Computed values

Calculations on the (110) Ti$_{3}$WIr$_{2}$ surface (space group P4/mmm) (8.8 Å thick layer) with r2SCAN meta-GGA yield a surface energy γ of 2.38 J m-2.

With DFT (PBEsol), we obtain for a (100) slab of gallium antimonide (thickness ≈ 14 Å, Bi substituted for the outermost Sb) an average nearest-neighbor distance ⟨d$_{NN}$⟩ of 2.822 Å, an out-of-plane distance between the outermost atoms of 11.64 Å and a distance from a substituted site to the nearest host atom in the film of 2.847 Å.

Calculations on ZrHf$_{2}$Se$_{5}$S (space group Cm) with HSE06+D3(BJ) (remark: doubtful) yield a conduction-band effective mass of 0.52 m0.

With DFT (PBEsol), we obtain for LaPdCuGa (space group R3m) a near-Fermi-level density of states (DOS, window half-width ≈ 0.2 eV) of 0.666 states/eV per atom and a Fermi-surface average of v$_{F}$ of 4.304 10⁵ m/s.

With HSE06 hybrid DFT, we obtain for the (110) surface of YAg8 (space group I4/mmm) (6.2 Å film) a work function φ of 4.17 eV.

With r2SCAN meta-GGA, we obtain for SrMg2F6 (space group P-31m) a computed band-gap energy of 7.98 eV.

Calculations on the (010) surface of Sc2Te3 (space group P21/m) (6.1 Å film) with HSE06 hybrid DFT yield an ionization potential (IP) of 5.57 eV.

With HSE06 hybrid DFT, we obtain for Ni$_{3}$Fe (space group P6$_{3}$/mmc) a computed band-gap energy of 0.00 eV.

With HSE03, we obtain for the (100) Sc$_{5}$GeSe$_{5}$ surface (space group C2/m) (17.1 Å thick layer) a near-Fermi-level density of states (DOS, window half-width ≈ 0.2 eV) of 0.311 states/eV per atom.

With r2SCAN meta-GGA, we obtain for the (010) surface of Ta3NbV (space group C2/m) (4.5 Å film) a near-Fermi-level density of states (DOS, window half-width ≈ 0.2 eV) of 1.350 states/eV per atom.

Calculations on the (100) surface of CoAg3Cu2 (space group C2/m) (12.3 Å film) with r2SCAN+rVV10 yield a computed band-gap energy of 0.00 eV.

With PET-OMat-S (machine-learned potential), we obtain for Mg3ZnIn (space group C2/m) a frequency of the lowest Γ-point optical mode (negative values denote imaginary frequencies) of 53.68 cm-1.